Simulation summary

crystal	space group	system	method	remark	result
silanol-terminated SiO2 (α-cristobalite, (101) face) with 4.9 single ≡Si–OH sites per nm²	-	C atom (in C12H31MoN4; bonded to 3 H and C; C-C 1.53 Å; one of 3 alike) of the adsorbed product of the step O-H* + Mo(NtBu)2(NMe2)2 → O-Mo(NtBu)(NHtBu)(NMe2)2*, coverage 0.61 per nm²	HSE06 ΔSCF on r2SCAN+rVV10 geometries	not checked against measurements; the product may have lower forms	core-level C 1s binding-energy shift (relative to C bonded to 3 H and C in gaseous Mo(NtBu)2(NMe2)2) 0.12 eV
an adlayer of atomic Mo on Mo(321)	-	1.11 nm² cell	rev-vdW-DF2	not checked against measurements	average formation energy per adsorbate with respect to solid Mo, 0.9 adsorbates/nm² 0.53 eV; average formation energy per adsorbate with respect to solid Mo, 5.4 adsorbates/nm² -0.02 eV; average formation energy per adsorbate with respect to solid Mo, 10.8 adsorbates/nm² 0.00 eV; average formation energy per adsorbate with respect to solid Mo, 16.2 adsorbates/nm² 0.00 eV
orthorhombic YSi	Cmcm, No. 63	0.2 at.% excess Y	PBEsol + transition-state theory with r2SCAN vibrations	the same calculation in r2SCAN missed its lab check on diffusion in compounds; a lower path may exist	activation energy for net-transport (non-tracer) diffusion of Si along the c axis at 300 °C 1.32 eV; log10 of the mass-transport (non-tracer) diffusion coefficient of Si along the c axis in cm²/s at 100 °C -20.5; log10 of the mass-transport (non-tracer) diffusion coefficient of Si along the c axis in cm²/s at 300 °C -14.3; log10 of the mass-transport (non-tracer) diffusion coefficient of Si along the c axis in cm²/s at 400 °C -12.5
dangling bond on a Ge atom bound to three Si atoms in the vicinity of the unstrained Si0.75Ge0.25(001)–SiO2 interface	-	0.5 Å into the Si0.75Ge0.25 from interface 2, total charge +1, reaction: Ge-H + H on an anion → bare Ge + H2	HISS + transition-state theory with a kT/h prefactor	one path at one site in one model; the same calculation in HSE06 missed its lab check	log₁₀ of the forward reaction rate (s⁻¹) including zero-point energy at 125 °C 8.1; log₁₀ of the forward reaction rate (s⁻¹) including zero-point energy at 400 °C 10.3; decadic logarithm of the ZPVE-corrected rate constant of the reverse reaction in s⁻¹ at 125 °C 10.4; decadic logarithm of the ZPVE-corrected rate constant of the reverse reaction in s⁻¹ at 400 °C 11.6
CH2NH2* → CH2NH* + H* on Al/Ni-terminated NiAl(110)	-	-	RPBE//rev-vdW-DF2	-	activation barrier relative to the adsorbed reactant 1.16 eV
gas-phase reaction GeH3(NH2) → GeH3 + NH2	-	-	a collision-limit estimate on r2SCAN-D4//PBE0-D3(BJ)	not checked against measurements	upper limit of log10 k∞ (k∞ in s⁻¹) at 200 °C -18.3; upper limit of log10 k∞ (k∞ in s⁻¹) at 300 °C -12.0; upper limit of log10 k∞ (k∞ in s⁻¹) at 400 °C -7.6
the reaction Nb(N(CH3)2)5(g) + 2 SiH3N(CH3)2(g) → NbSi2(s) + 7 CH3NCH2(g) + 13/2 H2(g)	-	-	r2SCAN+rVV10//rev-vdW-DF2	this method missed its lab check, putting depositions too far uphill	ΔE_rxn (electronic) 8.57 eV; Gibbs free energy of reaction at 200 °C and 1 bar partial pressure of each gas 0.25 eV; Gibbs free energy of reaction at 300 °C and 1 bar partial pressure of each gas -1.20 eV; Gibbs free energy of reaction at 400 °C and 1 bar partial pressure of each gas -2.67 eV
LaF3(0001)	-	ligand transfer F* + SiCl(CH3)3 → Cl* + SiF(CH3)3, which hands Cl to a top La atom (originally bonded to 9 F), 1.33 nm² cell	r2SCAN+rVV10	this method missed its lab check on barriers; includes a rearrangement after desorption	overall barrier height with desorption, max(Ej − Ei) for state j after state i 0.72 eV
cyclo[C(CH2CH3)(SiI)CHCHCHCH](ads) → cyclo[C(CH2CH3)(Si)CHCHCHCH](ads) + I(ads) on the mixed Ru/Si-terminated (110) surface of CsCl-structured RuSi	-	-	rev-vdW-DF2	not checked against measurements	reaction energy with each species adsorbed separately -0.13 eV
aqueous conversion of [MoO2(C2H3O3)(OH)(H2O)] (distorted octahedral, singlet, ligand bound by 1 alcohol OH and 1 carboxyl O, protonated at coordinated alcohol O) to [MoO2(C2H3O3)(OH)] (trigonal bipyramidal, singlet, ligand bound by 1 alcohol O and 1 carboxyl O, protonated at carboxyl O)	-	balanced by liquid water; ligand, in any protonation state: glycolate	ωB97M-V/SMD//B3LYP-D4 with no outer waters	not checked against measurements	ΔG°(25 °C) -0.5 kJ/mol
coherent epitaxial Pt film on Au(111)	-	-	r2SCAN+rVV10	-	film strain from lattice mismatch, own FCC (111) reference (+ = tensile, − = compressive) 4.5 %
(010)-oriented orthorhombic ScSi surface	Cmcm, No. 63	outer planes as cut: Sc/Sc/Si/Si at depths of 0.0/2.2/2.8/4.4 Å, axes: 4.0 × 9.9 × 3.7 Å	rev-vdW-DF2	not checked against measurements	specific surface energy (at mid-range chemical potentials) 2.87 J/m2; specific surface energy (Si-poor limit) 2.26 J/m2; specific surface energy (Si-rich limit) 3.47 J/m2